Calculated properties

Si self-diffusion along the Σ9 (114)[1-10] symmetric tilt grain boundary in diamond-cubic Si (charge 0) was studied in DD-PBE0 (remark: not checked against measurements), where its formation energy of the Si vacancy equals 2.66 eV and its formation energy of the Si self-interstitial equals 2.21 eV.